DFT results

BaSb₂ in P6/mmm | PBEsol | K_0 38 GPa